Simulation summary

- β-Si3N4(0001) with 6.0 NH2 and 6.0 NH per nm², Hf atom (in Cl5H5HfN3Si2; bonded to 3 N, and to 4 N of the surface) of the adsorbed product of the step Hf-N-H* + Si2Cl6 → Hf-N-Si(SiCl3)Cl2* + HCl (earlier: HfCl4 binds at N-H and loses Cl as HCl, then NH3 replaces the grafted group's Cl with NH2, releasing HCl (three times); SiCl3 = trichlorosilyl), coverage 0.67 per nm²: HSE06 ΔSCF on r²SCAN+rVV10 geometries (remark: its lab check passed, but had no case like this; its calibration, in a metal, may not carry over; the product may have lower forms; less sure for a transition metal in a compound) core-level Hf 4f7/2 binding energy (from the vacuum level of the adsorbate-free surface, calibrated to one measured line) 19.39 eV
- nickel disilicide (space group Fm$\bar{3}$m, #225), In diffusion via vacancies, substitutional on the Si site, paired with a Si vacancy, chemical potentials limited by the elemental phases or spontaneous vacancy formation, competing compounds neglected: optB86b-vdW on r²SCAN geometries (remark: the same calculation in r2SCAN missed its lab check; an upper bound; diffusion in real samples may be far faster) activation energy of diffusion with equilibrium vacancies (Ni-rich) 1.10 eV, activation energy of diffusion with equilibrium vacancies (Si-rich) 1.59 eV
- reaction Rh(C2H4)2(acac)* → Rh(C2H4)(acac)* + C2H4* on Rh(211) precovered with 4.5 Si per nm², 1.78 nm² cell, acac: acetylacetonate: optB88-vdW//rev-vdW-DF2 (remark: the same calculation in rev-vdW-DF2 missed its lab check on clean surfaces' barriers) activation barrier from the adsorbed reactant 0.82 eV, energy of the transition state relative to the gas-phase reactant -2.08 eV
- cubic yttria (space group Ia$\bar{3}$, #206), Zr$_{\mathrm{Y}}$, charge 0, spin 1/2, on the Y site with 6 O at a mean 2.28 Å, about C3 symmetry, nucleus: O with 1 Zr at 2.17 Å and 3 Y at 2.26 to 2.32 Å, 2.17 Å from the atom with the most spin, mean of 3 alike: r²SCAN on HSE06 geometries quadrupole coupling eQVzz/h of ¹⁷O -0.94 MHz, net spin on the atom (in its Voronoi cell) 0.057 electrons
- otherwise hydrogen-saturated 2×1 silicon (001) surface, band of the symmetric Si-H stretch of SiH3 bonded to Si (one mode per cell) at the reacting site after the step Si2H6(g) → SiH3* + SiH3* (at the two atoms of one dimer (bare Si and bare C)), supercell cross-section 2.4 nm²: GGA-PBEsol (remark: not checked against measurements; the product may have lower forms; rough, from few k-points) infrared intensity (per cell, summed over both in-plane directions) 51 km/mol
- interstitial B in the subsurface of ferromagnetic Ni(111), 2.1 boron atoms per nm², in the most stable of the sites lying up to 2.15 Å under the surface: BEEF-vdW on rescaled rev-vdW-DF2 geometries (remark: the same calculation in rev-vdW-DF2 missed its lab check on pure metals) absorption energy (B taken from gaseous BH3 minus 3/2 H2, negative if exothermic) -0.88 eV, energy relative to B on the surface -0.64 eV
- gaseous CoCp(C2Me2), name: (2-butyne)(cyclopentadienyl)cobalt: r²SCAN-D4//ωB97X-D3(BJ) (remark: not checked against measurements) anion vertical detachment energy 0.90 eV
- thermal ALD of TiSi2 on Si-terminated C54-TiSi2(111) from Ti(N(CH3)2)2Cl2, then SiH3N(CH3)2, doses: 10 Pa for 2 s then 100 Pa for 10 s, with 5 s purges: a mean-field microkinetic model on rev-vdW-DF2 (worse than guessing on published processes) (remark: this model missed its lab check; growth from the precursor alone may be false; the model has no sink for the precursor's carbon, so any that stays limits growth; saturation is unsure, as dense layers rebuild the surface; no growth of TiSi2, with solid SiC favoured; that may be false, as this functional puts deposition too far uphill; the precursor alone deposits more if its residues can form a compound) net Si growth per cycle (400 °C) 0.020 atoms/nm², net Ti growth per cycle (400 °C) 0.010 atoms/nm²
- reaction Al(dmap)(CH3)2* → Al(dmap)(CH3)* + CH3* on Al-terminated θ-CuAl2(001) precovered with 3.3 dmap per nm², 1.83 nm² cell, dmap: 1-dimethylamino-2-propoxide: harmonic transition-state theory on r²SCAN+rVV10//rev-vdW-DF2 (remark: the same calculation in rev-vdW-DF2 missed its lab check on clean surfaces' barriers; the surface itself rearranges; the layer rearranges into a higher form than its reference, and a lower one may exist) log10 of the forward rate constant in s⁻¹ (200 °C) -11.2, log10 of the forward rate constant in s⁻¹ (300 °C) -7.4, log10 of the forward rate constant in s⁻¹ (400 °C) -4.8, log10 of the backward rate constant in s⁻¹ (300 °C, per site at unit coverages) 3.3, log10 of the reaction probability per collision from the gas (300 °C, if the layer doesn't block it) -19.9
- zinc-blende GaSb (space group F-43m), B migration by the interstitial mechanism, path: the lowest for long-range travel, charge +1: GGA-PBEsol (remark: a rival form or path lies close; not checked against measurements) migration volume (positive if pressure raises the barrier) 12.9 Å³, slope of the migration barrier with tensile biaxial strain in the (001) plane (minimum over orientations) -66 meV/%, slope of the migration barrier with tensile biaxial strain in the (001) plane (maximum over orientations) 8 meV/%, slope of the migration barrier with tensile strain under uniaxial stress along [110] (minimum over orientations) -65 meV/%, slope of the migration barrier with tensile strain under uniaxial stress along [110] (maximum over orientations) 11 meV/%
- bixbyite In2O3 (space group Ia-3), Re on In's site, on the In site with 6 O neighbours at a mean 2.19 Å, net spin 1 μB at charge +3 and 2 μB at charge +2: HSE (remark: such barriers missed their lab check, and real ones can be far lower) classical capture barrier from the configuration-coordinate curves (electron capture at charge +3) 0.00 eV, Marcus capture barrier (electron capture at charge +3) 0.00 eV
- Re (space group P63/mmc), Zr on Re's site: RPBE on r²SCAN geometries (remark: not checked against measurements) solution energy (against bulk Zr) 1.08 eV